HSEsol run on Cs2 I3 Rb1 (Immm, no. 71) finished: net magnetic moment μ = 0.00 μB per atom
DFT (r2SCAN) run on H4 Mg1 Ni4 Pr1 (Pmn2_1, no. 31) (remark: 4f moments left out) finished: net magnetic moment μ = 0.00 μB per atom
r²SCAN+U run on B1 O3 Y1 (Pnma, no. 62) finished: net magnetic moment μ = 0.00 μB per atom
DFT (r2SCAN) run on BaSrAuCl2F3 (Cmme) finished: net magnetic moment μ = 0.00 μB per atom